Relaxed structures from a DFT study of these cases:
- an S vacancy with added 2 H near the interface of amorphous HfO2 on monolayer WS2
- an S vacancy near the interface of amorphous HfO2 on monolayer WS2

They can include metastable forms and reference structures, such as a clean host or a free molecule. Learned potentials proposed many of the starting structures, and made any amorphous part.

A periodic cell (H10Hf46O96S31W16, charge +1, net moment 1 μB), relaxed in r2SCAN+rVV10:
199
Lattice="12.6808 0 0 0 10.9819 0 0 0 19.6542" pbc="T T T"
S 1.354 1.306 1.521
S 4.514 1.31 1.481
S 7.714 1.314 1.459
S 10.883 1.312 1.548
S 6.056 4.05 1.524
S 9.279 4.046 1.522
S 12.458 4.063 1.528
S 7.671 6.789 1.523
S 10.871 6.796 1.512
S 6.103 9.515 1.528
S 2.942 9.587 1.543
S 9.288 9.557 1.543
S 12.477 9.557 1.526
S 2.941 4.063 1.55
S 1.372 6.816 1.551
S 4.492 6.824 1.588
W 6.134 0.404 2.994
W 9.262 0.411 3.08
W 12.464 0.393 3.109
W 2.942 0.474 3.084
W 1.356 3.136 3.105
W 4.471 3.086 3.085
W 7.663 3.123 3.056
W 10.868 3.152 3.096
W 2.935 5.882 3.136
W 6.093 5.876 3.106
W 9.266 5.886 3.072
W 12.458 5.894 3.093
W 7.682 8.62 3.086
W 10.886 8.627 3.073
W 1.371 8.651 3.107
W 4.518 8.67 3.123
H 4.18 1.49 4.126
S 7.628 1.315 4.628
S 6.072 3.997 4.635
S 9.248 4.054 4.632
S 10.847 6.795 4.63
S 9.282 9.53 4.609
S 6.105 9.618 4.645
S 1.362 1.322 4.669
S 10.838 1.315 4.653
S 2.947 4.017 4.688
S 12.449 4.073 4.66
S 1.354 6.813 4.682
S 4.533 6.818 4.68
S 7.688 6.796 4.652
S 12.458 9.535 4.65
S 2.957 9.629 4.668
H 9.006 10.129 6.702
H 11.244 7.447 7.032
O 2.477 2.039 7.217
H 9.018 3.429 7.163
O 12.065 2.596 7.337
O 11.905 10.68 7.291
H 6.293 5.455 7.429
O 12.134 7.527 7.399
O 9.149 10.812 7.367
Hf 10.728 1.216 7.558
O 1.591 4.784 7.611
O 6.689 6.336 7.558
O 3.631 6.664 7.596
O 5.333 3.914 7.771
O 4.31 9.809 7.839
O 8.942 2.843 7.936
O 1.911 9.788 7.99
Hf 3.6 4.775 8.242
Hf 3.097 0.534 8.326
O 5.169 1.119 8.253
Hf 1.052 2.872 8.335
O 11.043 4.99 8.378
Hf 12.658 9.306 8.435
O 7.56 9.004 8.487
Hf 0.12 5.846 8.581
Hf 6.583 2.624 8.652
Hf 3.267 8.23 8.663
Hf 5.978 10.239 8.858
O 1.31 7.525 9.091
O 7.498 0.713 9.262
O 1.04 1.139 9.307
Hf 7.197 7.073 9.263
O 9.114 6.454 9.423
O 10.699 8.872 9.427
Hf 9.097 10.088 9.418
O 10.469 0.748 9.46
O 3.01 3.228 9.55
O 7.464 4.439 9.56
Hf 9.598 4.424 9.621
O 5.289 8.097 9.599
O 0.676 4.287 9.965
O 3.655 5.628 10.116
O 3.163 0.206 10.331
O 12.168 6.569 10.449
O 0.449 9.714 10.389
O 5.945 2.578 10.522
O 11.141 3.225 10.584
O 3.063 8.313 10.816
O 5.789 10.605 10.794
Hf 10.2 7.381 10.948
O 8.436 8.57 10.861
O 8.565 2.7 11.023
O 6.514 6.264 11.102
Hf 1.159 0.545 11.199
Hf 0.886 7.931 11.202
Hf 10.312 1.607 11.328
Hf 4.62 6.956 11.333
O 8.874 10.963 11.331
Hf 7.101 1.109 11.427
Hf 2.847 4.067 11.375
O 10.239 5.363 11.401
Hf 6.827 4.208 11.546
Hf 12.182 4.716 11.642
Hf 4.031 10.19 11.852
O 1.488 5.564 11.97
O 1.762 2.357 12.081
O 11.629 8.287 12.145
O 12.039 0.799 12.23
O 4.84 4.386 12.22
O 5.267 8.62 12.491
O 2.079 10.3 12.518
Hf 8.256 9.342 12.769
O 6.833 2.492 13.042
O 8.178 4.735 13.041
O 9.27 7.439 13.011
O 4.526 0.627 13.075
O 1.499 7.954 13.072
O 3.756 6.613 13.2
O 7.137 10.93 13.196
O 9.803 1.746 13.314
O 12.299 3.639 13.383
O 9.948 9.878 13.548
O 2.756 4.097 13.647
O 12.191 6.21 13.689
Hf 1.777 6.14 14.014
Hf 1.328 2.655 14.124
Hf 11.058 7.994 14.072
Hf 11.167 0.413 14.158
O 6.025 6.023 14.208
Hf 8.533 3.077 14.269
Hf 5.888 0.938 14.442
Hf 4.618 4.557 14.395
Hf 8.06 6.336 14.407
Hf 5.045 7.827 14.351
O 7.204 8.385 14.44
Hf 1.609 9.52 14.398
O 12.25 9.644 14.586
O 1.741 0.615 14.69
O 3.566 9.158 14.85
O 4.787 2.586 15.098
Hf 11.561 4.834 15.188
O 9.997 6.224 15.158
O 0.939 4.618 15.338
O 12.461 1.82 15.357
O 1.377 7.6 15.418
O 7.533 1.843 15.535
O 10.182 3.32 15.484
O 7.82 4.575 15.525
O 3.416 5.854 15.506
O 5.725 10.354 15.706
O 10.184 0.602 15.851
O 9.925 8.759 15.908
O 2.304 2.687 16.113
O 11.986 6.604 16.45
O 5.251 7.851 16.395
O 7.858 6.98 16.501
O 5.279 4.543 16.59
Hf 7.1 8.942 16.606
Hf 1.308 0.791 16.727
O 1.668 9.745 16.673
Hf 3.885 9.576 16.851
Hf 11.266 2.155 17.046
Hf 4.188 2.6 17.035
Hf 10.156 7.142 17.133
O 11.835 4.153 17.182
O 8.115 10.571 17.203
O 3.38 0.631 17.294
Hf 1.228 4.079 17.302
Hf 7.186 5.104 17.335
Hf 0.824 7.797 17.273
O 12.096 0.185 17.429
Hf 10.299 10.203 17.366
Hf 7.893 1.602 17.469
Hf 3.811 6.08 17.46
O 3.086 7.995 17.849
O 5.813 1.507 17.929
O 1.639 6.005 17.879
O 0.584 2.288 18.013
O 11.595 8.525 17.956
H 5.566 0.571 18.096
O 3.253 4.078 18.062
O 5.627 9.693 18.133
O 9.779 1.405 18.221
O 7.656 3.435 18.182
O 9.165 5.636 18.21
O 8.946 8.535 18.281
O 5.671 6.095 18.529
H 9.563 4.888 18.67
H 5.637 9.415 19.061
H 8.863 8.428 19.235
H 5.829 6.641 19.306

A periodic cell (H10Hf46O96S31W16, charge +2), relaxed in r2SCAN+rVV10:
199
Lattice="12.6808 0 0 0 10.9819 0 0 0 19.6542" pbc="T T T"
S 1.368 1.267 1.531
S 4.511 1.294 1.483
S 7.675 1.269 1.512
S 6.076 4.044 1.516
S 9.287 4.02 1.531
S 12.479 4.026 1.542
S 7.68 6.789 1.54
S 10.881 6.771 1.522
S 12.478 9.528 1.537
S 2.943 9.553 1.541
S 10.878 1.278 1.563
S 2.96 4.041 1.552
S 1.381 6.785 1.558
S 4.506 6.806 1.593
S 6.114 9.544 1.574
S 9.288 9.538 1.57
W 2.966 0.398 3.083
W 6.072 0.41 3.075
W 9.261 0.383 3.113
W 12.472 0.361 3.121
W 1.39 3.098 3.114
W 4.529 3.087 3.074
W 7.665 3.106 3.07
W 10.88 3.122 3.106
W 2.95 5.86 3.144
W 6.106 5.864 3.117
W 9.275 5.865 3.081
W 12.47 5.862 3.102
W 1.375 8.618 3.119
W 7.688 8.611 3.122
W 10.893 8.6 3.092
W 4.524 8.65 3.137
H 4.542 1.294 4.075
S 6.094 3.994 4.649
S 9.262 4.032 4.641
S 10.86 6.762 4.643
S 9.297 9.505 4.641
S 1.397 1.277 4.667
S 7.634 1.308 4.658
S 10.854 1.293 4.666
S 2.984 3.984 4.684
S 12.472 4.036 4.665
S 1.363 6.779 4.692
S 4.542 6.797 4.695
S 7.701 6.773 4.669
S 12.466 9.507 4.667
S 2.96 9.581 4.684
S 6.097 9.586 4.684
H 9.053 10.126 6.727
H 11.176 7.449 7.128
O 2.465 2.037 7.192
H 9.044 3.441 7.176
O 12.068 2.599 7.311
O 11.885 10.677 7.273
H 6.293 5.465 7.442
O 12.1 7.533 7.396
O 9.137 10.843 7.365
O 6.692 6.348 7.543
Hf 10.73 1.226 7.588
O 1.591 4.793 7.592
O 3.624 6.678 7.579
O 5.327 3.926 7.754
O 4.303 9.82 7.825
O 8.956 2.84 7.935
O 1.902 9.798 7.969
O 5.163 1.129 8.242
Hf 3.598 4.79 8.242
Hf 3.089 0.543 8.321
Hf 1.049 2.882 8.325
O 11.033 4.998 8.366
Hf 12.648 9.312 8.43
O 7.556 9.019 8.478
Hf 0.114 5.851 8.577
Hf 6.575 2.632 8.653
Hf 3.259 8.242 8.654
Hf 5.97 10.249 8.857
O 1.3 7.537 9.072
O 7.492 0.726 9.261
O 1.03 1.149 9.295
Hf 7.194 7.087 9.257
O 9.108 6.464 9.419
O 10.688 8.879 9.417
Hf 9.088 10.098 9.426
O 10.481 0.743 9.478
O 3 3.235 9.534
O 7.461 4.443 9.549
Hf 9.595 4.434 9.621
O 5.283 8.112 9.588
O 0.662 4.296 9.946
O 3.652 5.636 10.109
O 3.153 0.213 10.323
O 12.164 6.578 10.443
O 0.44 9.724 10.379
O 5.934 2.589 10.518
O 11.135 3.231 10.579
O 3.055 8.321 10.804
O 5.779 10.618 10.789
Hf 10.195 7.389 10.945
O 8.428 8.581 10.857
O 8.558 2.711 11.027
O 6.506 6.273 11.089
Hf 1.148 0.555 11.193
Hf 0.88 7.943 11.195
Hf 10.306 1.619 11.339
Hf 4.613 6.971 11.326
O 8.867 10.975 11.333
Hf 7.092 1.119 11.427
Hf 2.85 4.069 11.372
O 10.236 5.372 11.396
Hf 6.823 4.219 11.54
Hf 12.179 4.722 11.637
Hf 4.023 10.202 11.849
O 1.487 5.561 11.96
O 1.754 2.366 12.071
O 11.623 8.298 12.141
O 12.035 0.807 12.237
O 4.836 4.393 12.216
O 5.256 8.63 12.486
O 2.068 10.309 12.51
Hf 8.252 9.353 12.768
O 6.824 2.504 13.039
O 8.171 4.748 13.037
O 9.263 7.449 13.007
O 4.517 0.643 13.068
O 1.492 7.959 13.064
O 3.751 6.62 13.192
O 7.126 10.937 13.193
O 9.798 1.752 13.321
O 12.291 3.642 13.378
O 2.753 4.1 13.642
O 9.943 9.887 13.551
O 12.185 6.214 13.676
Hf 1.773 6.145 14.004
Hf 1.322 2.661 14.118
Hf 11.055 7.999 14.067
Hf 11.162 0.419 14.165
O 6.019 6.03 14.207
Hf 8.528 3.088 14.263
Hf 5.037 7.833 14.345
Hf 5.88 0.949 14.437
Hf 4.614 4.561 14.387
Hf 8.053 6.346 14.403
O 7.197 8.396 14.437
Hf 1.604 9.527 14.391
O 12.245 9.648 14.593
O 1.734 0.622 14.687
O 3.564 9.172 14.843
O 4.784 2.596 15.099
Hf 11.555 4.841 15.178
O 9.989 6.232 15.153
O 0.933 4.625 15.33
O 12.456 1.829 15.361
O 1.386 7.606 15.409
O 7.529 1.849 15.523
O 10.174 3.329 15.487
O 7.816 4.583 15.524
O 3.414 5.857 15.5
O 5.721 10.371 15.712
O 10.175 0.615 15.86
O 9.908 8.772 15.914
O 2.3 2.695 16.111
O 11.981 6.624 16.426
O 5.247 7.864 16.392
O 7.85 6.991 16.505
O 5.274 4.55 16.602
Hf 7.098 8.956 16.591
Hf 1.303 0.8 16.725
O 1.667 9.753 16.67
Hf 3.88 9.586 16.845
Hf 11.261 2.167 17.048
Hf 4.183 2.609 17.034
Hf 10.151 7.149 17.124
O 11.83 4.169 17.18
O 8.11 10.578 17.224
O 3.375 0.641 17.302
Hf 1.224 4.089 17.294
Hf 7.181 5.11 17.33
Hf 0.82 7.806 17.259
O 12.092 0.195 17.436
Hf 10.296 10.21 17.369
Hf 7.897 1.613 17.452
Hf 3.807 6.088 17.45
O 5.816 1.519 17.93
O 1.632 6.016 17.875
O 3.088 8.005 17.855
O 0.581 2.301 18.017
O 11.595 8.528 17.957
H 5.571 0.58 18.083
O 3.247 4.087 18.068
O 5.621 9.701 18.139
O 9.775 1.424 18.233
O 7.652 3.442 18.189
O 9.164 5.648 18.218
O 8.956 8.541 18.296
O 5.667 6.108 18.54
H 9.576 4.875 18.62
H 5.617 9.422 19.062
H 5.857 6.783 19.198
H 8.88 8.384 19.242

A periodic cell (H10Hf46O96S31W16, net moment 2 μB), relaxed in r2SCAN+rVV10:
199
Lattice="12.6808 0 0 0 10.9819 0 0 0 19.6542" pbc="T T T"
S 4.441 1.306 1.434
S 1.272 1.303 1.513
S 7.636 1.304 1.479
S 9.229 4.043 1.525
S 12.396 4.047 1.534
S 2.852 4.053 1.519
S 6.038 4.058 1.481
S 1.295 6.801 1.532
S 7.624 6.802 1.514
S 10.809 6.793 1.514
S 2.871 9.543 1.502
S 6.035 9.53 1.531
S 12.4 9.554 1.524
S 10.809 1.308 1.564
S 4.428 6.809 1.551
S 9.219 9.562 1.553
W 2.889 0.404 3.034
W 6.016 0.416 3.019
W 4.459 3.113 3.019
W 9.188 0.409 3.096
W 12.401 0.385 3.108
W 1.303 3.12 3.1
W 7.606 3.13 3.051
W 10.808 3.149 3.107
W 2.872 5.866 3.1
W 6.038 5.871 3.075
W 9.206 5.885 3.073
W 12.395 5.884 3.09
W 1.306 8.633 3.088
W 4.447 8.649 3.094
W 7.611 8.624 3.086
W 10.819 8.623 3.077
H 4.434 1.307 3.971
S 1.34 1.288 4.647
S 7.545 1.321 4.637
S 6.014 4.006 4.619
S 9.184 4.055 4.636
S 4.467 6.798 4.643
S 7.615 6.793 4.639
S 10.788 6.791 4.634
S 9.208 9.524 4.615
S 12.403 9.524 4.642
S 6.017 9.604 4.643
S 10.779 1.309 4.667
S 2.926 3.997 4.653
S 12.404 4.064 4.657
S 1.304 6.797 4.663
S 2.896 9.597 4.652
H 8.988 10.14 6.689
H 11.338 7.443 6.936
O 2.49 2.034 7.227
H 9.009 3.426 7.153
O 11.938 10.689 7.315
O 12.076 2.601 7.364
H 6.314 5.461 7.414
O 12.18 7.523 7.404
O 9.174 10.794 7.375
Hf 10.743 1.215 7.531
O 1.605 4.782 7.627
O 6.695 6.341 7.578
O 3.65 6.668 7.598
O 5.356 3.914 7.78
O 8.946 2.857 7.941
O 4.329 9.803 7.857
O 1.934 9.78 8.014
Hf 3.621 4.779 8.225
Hf 3.115 0.528 8.327
O 5.187 1.12 8.263
Hf 1.074 2.868 8.336
O 11.075 4.984 8.403
Hf 0 9.304 8.442
O 7.574 9.007 8.498
Hf 0.144 5.851 8.586
Hf 6.603 2.627 8.65
Hf 3.292 8.221 8.681
Hf 5.996 10.243 8.864
O 1.335 7.518 9.113
O 7.516 0.716 9.266
O 1.069 1.142 9.321
Hf 7.213 7.078 9.272
O 10.472 0.764 9.448
O 9.133 6.453 9.428
O 10.72 8.875 9.437
Hf 9.118 10.092 9.415
O 3.042 3.231 9.545
O 7.478 4.446 9.571
Hf 9.613 4.423 9.626
O 5.304 8.09 9.617
O 0.734 4.285 10.006
O 3.657 5.643 10.103
O 3.187 0.199 10.336
O 0.472 9.71 10.4
O 5.966 2.581 10.527
O 12.18 6.569 10.452
O 11.168 3.233 10.591
O 3.085 8.306 10.841
O 5.814 10.607 10.802
O 8.456 8.573 10.866
O 8.59 2.705 11.021
Hf 10.216 7.384 10.95
O 6.542 6.273 11.114
Hf 1.183 0.54 11.207
Hf 0.906 7.923 11.215
Hf 10.335 1.61 11.319
Hf 2.818 4.082 11.347
O 8.895 10.966 11.332
Hf 7.124 1.115 11.427
O 10.251 5.366 11.411
Hf 4.637 6.929 11.352
Hf 6.838 4.214 11.548
Hf 12.193 4.726 11.652
Hf 4.053 10.176 11.851
O 1.496 5.605 11.978
O 1.78 2.357 12.086
O 12.057 0.801 12.226
O 4.846 4.437 12.202
O 11.646 8.286 12.15
O 5.298 8.614 12.49
O 2.106 10.305 12.529
Hf 8.272 9.348 12.771
O 6.845 2.501 13.042
O 8.191 4.74 13.045
O 9.287 7.445 13.017
O 4.546 0.611 13.084
O 1.51 7.967 13.089
O 3.771 6.631 13.227
O 7.162 10.942 13.202
O 9.821 1.755 13.309
O 12.321 3.649 13.387
O 9.965 9.885 13.547
O 2.766 4.113 13.635
O 12.206 6.22 13.704
Hf 1.791 6.153 14.028
Hf 1.348 2.665 14.127
Hf 11.073 8.003 14.078
Hf 11.184 0.423 14.155
O 6.042 6.035 14.211
Hf 8.549 3.083 14.273
Hf 5.904 0.942 14.446
Hf 4.625 4.576 14.393
Hf 8.079 6.342 14.413
Hf 5.074 7.847 14.358
O 7.229 8.393 14.447
Hf 1.627 9.529 14.41
O 12.268 9.656 14.583
O 1.76 0.624 14.692
O 3.582 9.161 14.86
O 4.8 2.597 15.085
Hf 11.577 4.843 15.202
O 10.017 6.235 15.166
O 0.956 4.624 15.344
O 12.478 1.828 15.352
O 1.384 7.609 15.432
O 7.55 1.851 15.54
O 10.2 3.327 15.482
O 7.842 4.584 15.527
O 3.421 5.846 15.521
O 5.743 10.35 15.701
O 10.203 0.608 15.846
O 9.954 8.764 15.908
O 2.322 2.697 16.111
O 5.268 7.853 16.4
O 12.005 6.599 16.476
O 7.88 6.987 16.504
O 5.301 4.55 16.579
Hf 7.116 8.944 16.625
Hf 1.33 0.8 16.73
O 1.685 9.754 16.68
Hf 3.905 9.581 16.861
Hf 11.286 2.159 17.047
Hf 4.211 2.612 17.029
Hf 10.176 7.151 17.146
O 11.855 4.153 17.185
O 8.134 10.577 17.189
O 3.402 0.639 17.283
Hf 1.25 4.085 17.31
Hf 7.206 5.113 17.341
Hf 0.844 7.803 17.292
O 12.115 0.192 17.422
Hf 10.318 10.212 17.367
Hf 7.909 1.606 17.478
Hf 3.83 6.085 17.472
O 3.097 7.999 17.843
O 5.827 1.515 17.915
O 1.66 6.009 17.885
O 0.604 2.292 18.006
O 11.612 8.538 17.956
H 5.574 0.586 18.104
O 3.277 4.084 18.056
O 5.648 9.696 18.135
O 9.798 1.403 18.212
O 7.676 3.44 18.175
O 9.182 5.639 18.207
O 8.963 8.55 18.279
O 5.696 6.107 18.519
H 9.563 4.92 18.725
H 5.671 9.452 19.076
H 8.88 8.482 19.239
H 5.826 6.545 19.369

A periodic cell (H10Hf46O96S31W16, charge -1, net moment 1 μB), relaxed in r2SCAN+rVV10:
199
Lattice="12.6808 0 0 0 10.9819 0 0 0 19.6542" pbc="T T T"
S 4.436 1.332 1.442
S 7.684 1.335 1.421
S 1.257 1.347 1.502
S 10.825 1.345 1.548
S 2.862 4.069 1.531
S 6.025 4.066 1.487
S 9.243 4.081 1.505
S 12.401 4.086 1.521
S 1.304 6.832 1.525
S 4.431 6.836 1.546
S 7.624 6.815 1.496
S 10.817 6.825 1.5
S 2.877 9.581 1.499
S 6.038 9.554 1.502
S 9.232 9.588 1.527
S 12.411 9.588 1.512
W 6.087 0.483 2.947
W 2.847 0.471 3.038
W 7.633 3.135 3.022
W 7.618 8.648 3.049
W 9.202 0.444 3.068
W 12.4 0.42 3.099
W 4.458 3.099 3.055
W 1.285 3.15 3.095
W 10.813 3.189 3.093
W 2.875 5.895 3.095
W 6.042 5.887 3.066
W 9.213 5.918 3.06
W 12.399 5.92 3.081
W 1.313 8.668 3.078
W 4.456 8.687 3.078
W 10.827 8.655 3.058
H 4.004 1.457 4.062
S 7.551 1.351 4.62
S 6.038 4.012 4.616
S 9.185 4.084 4.618
S 4.477 6.833 4.628
S 7.616 6.827 4.62
S 10.791 6.829 4.622
S 2.902 9.641 4.638
S 9.207 9.555 4.584
S 12.406 9.554 4.628
S 6.036 9.678 4.589
S 1.307 1.329 4.657
S 10.772 1.344 4.658
S 2.924 4.031 4.657
S 12.398 4.103 4.653
S 1.31 6.832 4.654
H 8.976 10.136 6.665
H 11.42 7.436 6.841
H 8.984 3.412 7.14
O 2.496 2.03 7.244
O 11.949 10.692 7.331
O 12.069 2.597 7.393
H 6.32 5.459 7.38
O 12.204 7.516 7.403
O 9.182 10.763 7.373
Hf 10.737 1.207 7.5
O 1.601 4.771 7.643
O 6.692 6.332 7.587
O 3.653 6.653 7.609
O 5.357 3.899 7.791
O 8.933 2.86 7.942
O 4.331 9.787 7.869
O 1.938 9.767 8.029
Hf 3.622 4.763 8.218
Hf 3.119 0.515 8.329
O 5.188 1.108 8.273
Hf 1.075 2.856 8.345
O 11.081 4.975 8.415
Hf 0.004 9.296 8.442
O 7.574 8.991 8.508
Hf 6.606 2.617 8.648
Hf 0.145 5.846 8.586
Hf 3.296 8.206 8.689
Hf 6 10.232 8.866
O 1.34 7.503 9.129
O 7.518 0.702 9.266
O 1.077 1.13 9.331
Hf 7.213 7.062 9.277
O 10.456 0.767 9.431
O 9.135 6.441 9.431
O 10.727 8.866 9.444
Hf 9.123 10.081 9.406
O 3.048 3.222 9.553
O 7.477 4.441 9.58
Hf 9.612 4.411 9.625
O 5.305 8.071 9.627
O 0.746 4.271 10.026
O 3.657 5.633 10.104
O 3.194 0.186 10.341
O 0.476 9.698 10.406
O 5.973 2.569 10.53
O 12.179 6.557 10.455
O 11.17 3.225 10.596
O 5.82 10.593 10.807
O 3.088 8.293 10.852
O 8.46 8.561 10.87
O 8.592 2.693 11.017
Hf 10.217 7.374 10.952
O 6.548 6.262 11.127
Hf 1.19 0.526 11.212
Hf 0.907 7.909 11.222
Hf 10.336 1.596 11.309
Hf 2.807 4.077 11.344
O 8.898 10.953 11.33
Hf 7.129 1.102 11.428
O 10.249 5.356 11.415
Hf 4.64 6.909 11.36
Hf 6.838 4.202 11.554
Hf 12.191 4.718 11.656
Hf 4.058 10.16 11.853
O 1.493 5.606 11.986
O 1.785 2.343 12.094
O 12.057 0.791 12.219
O 4.847 4.433 12.204
O 11.648 8.272 12.154
O 5.303 8.601 12.493
O 2.113 10.293 12.536
Hf 8.271 9.334 12.773
O 6.849 2.487 13.048
O 9.289 7.432 13.022
O 4.553 0.59 13.092
O 8.193 4.724 13.053
O 1.511 7.959 13.097
O 3.772 6.622 13.236
O 7.17 10.932 13.207
O 9.82 1.747 13.303
O 12.327 3.643 13.39
O 9.966 9.873 13.544
O 2.765 4.108 13.638
O 12.207 6.213 13.716
Hf 1.791 6.146 14.037
Hf 1.352 2.656 14.133
Hf 11.072 7.995 14.085
Hf 11.184 0.415 14.15
O 6.043 6.025 14.215
Hf 8.548 3.068 14.286
Hf 4.624 4.569 14.4
Hf 8.081 6.33 14.419
Hf 5.079 7.839 14.364
Hf 1.628 9.519 14.418
Hf 5.909 0.929 14.454
O 7.231 8.379 14.45
O 12.269 9.651 14.576
O 1.764 0.614 14.695
O 3.582 9.145 14.868
O 4.798 2.583 15.086
Hf 11.579 4.835 15.211
O 10.02 6.225 15.173
O 12.478 1.817 15.349
O 0.958 4.616 15.353
O 1.373 7.6 15.44
O 10.204 3.316 15.479
O 7.842 4.574 15.533
O 3.419 5.838 15.527
O 7.549 1.842 15.561
O 5.743 10.332 15.7
O 10.209 0.593 15.839
O 9.965 8.749 15.905
O 2.322 2.687 16.114
O 5.268 7.837 16.404
O 12.004 6.58 16.495
O 7.883 6.976 16.504
O 5.3 4.538 16.574
Hf 7.115 8.929 16.642
Hf 1.331 0.789 16.733
O 1.683 9.744 16.684
Hf 3.908 9.568 16.87
Hf 11.286 2.145 17.047
Hf 4.211 2.603 17.034
O 11.855 4.136 17.186
Hf 10.176 7.142 17.157
O 8.136 10.568 17.171
O 3.403 0.627 17.277
Hf 1.249 4.073 17.321
Hf 0.843 7.792 17.306
O 12.115 0.179 17.416
Hf 7.205 5.106 17.351
Hf 10.316 10.203 17.367
Hf 7.897 1.591 17.509
Hf 3.83 6.074 17.483
O 3.091 7.987 17.838
O 5.815 1.502 17.924
O 1.661 5.997 17.887
O 0.601 2.277 18.002
O 11.609 8.532 17.955
H 5.556 0.579 18.13
O 3.277 4.075 18.053
O 5.65 9.679 18.137
O 9.797 1.384 18.202
O 7.673 3.432 18.173
O 9.181 5.626 18.204
O 8.952 8.543 18.272
O 5.696 6.104 18.516
H 9.539 4.944 18.786
H 5.687 9.455 19.088
H 8.872 8.512 19.236
H 5.797 6.454 19.411
